Calculated properties

| formula | case | functional | remark | result |
|---|---|---|---|---|
| gaseous MoO2(OH)⁻ | singlet, anion of: hydroxodioxomolybdenum | ωB97X-D3(BJ) | - | zero-point energy 0.499 eV; lowest harmonic wavenumber 106 cm-1; highest harmonic wavenumber 3934 cm-1 |
| gaseous Sn(SiMe3)Cl3 | name: trichloro(trimethylsilyl)tin | ωB97X-D3(BJ) | - | zero-point energy 3.159 eV |
| gaseous CrOF | name: fluorooxochromium | ωB97X-D3(BJ) | - | zero-point energy 0.116 eV |
| gaseous Si(vinyl)⁺ | singlet, cation of: vinylsilicon | ωB97X-D3(BJ) | - | zero-point energy 1.120 eV; lowest harmonic wavenumber 294 cm-1; highest harmonic wavenumber 3279 cm-1 |
| gaseous ReO⁻ | quintet, anion of: rhenium monoxide | ωB97X-D3(BJ) | - | zero-point energy 0.057 eV; harmonic wavenumber 912 cm-1 |
| gaseous GaCl(NH2)2⁻ | doublet, anion of: diamidochlorogallium | ωB97X-D3(BJ) | - | zero-point energy 1.381 eV; lowest harmonic wavenumber 114 cm-1; highest harmonic wavenumber 3609 cm-1 |
| gaseous IrOBr⁺ | doublet, cation of: bromooxoiridium | ωB97X-D3(BJ) | - | zero-point energy 0.096 eV |
| gaseous SiClBr3 | name: tribromochlorosilane | ωB97X-D3(BJ) | - | zero-point energy 0.163 eV; lowest harmonic wavenumber 98 cm-1; highest harmonic wavenumber 608 cm-1 |
| gaseous Bi(OH)2⁻ | singlet, anion of: dihydroxobismuth | ωB97X-D3(BJ) | - | zero-point energy 0.698 eV; lowest harmonic wavenumber 153 cm-1; highest harmonic wavenumber 3896 cm-1 |
| gaseous CFCl2⁺ | singlet, cation of: dichlorofluoromethyl radical | ωB97X-D3(BJ) | - | zero-point energy 0.290 eV |
| gaseous Mo(NtBu)2Br⁺ | singlet, cation of: bromobis(tert-butylimido)molybdenum | ωB97X-D3(BJ) | - | zero-point energy 6.985 eV |
| gaseous ClF4 | name: chlorine tetrafluoride | ωB97X-D3(BJ) | - | zero-point energy 0.257 eV; lowest harmonic wavenumber 160 cm-1; highest harmonic wavenumber 666 cm-1 |
| gaseous CuF(dmap)⁺ | triplet, cation of: (1-dimethylamino-2-propoxo)fluorocopper | ωB97X-D3(BJ) | a ground state's spin is unsure; the ion is at best metastable | zero-point energy 4.752 eV |
| gaseous MeNO2⁺ | doublet, cation of: nitromethane | ωB97X-D3(BJ) | - | zero-point energy 1.310 eV; lowest harmonic wavenumber 72 cm-1; highest harmonic wavenumber 3188 cm-1 |
| gaseous Ni(OMe) | name: methoxonickel | ωB97X-D3(BJ) | - | zero-point energy 1.107 eV; lowest harmonic wavenumber 65 cm-1; highest harmonic wavenumber 3047 cm-1 |
| gaseous GeH2(CO)⁻ | doublet, anion of: carbonyldihydridogermanium | ωB97X-D3(BJ) | - | zero-point energy 0.522 eV; lowest harmonic wavenumber 159 cm-1; highest harmonic wavenumber 1872 cm-1 |